Computed values

m-HfO2, defect pair of Lu at the Hf position and Sn at the Hf position, charge -1, atom: Lu with 7 O at 2.15 to 2.35 Å, part of the defect; PBEsol ΔSCF on r2SCAN geometries (remark: such values missed their lab check, which had only other elements); Lu 4d core-level shift with respect to Lu_Hf in the -1 charge state: 0.07 eV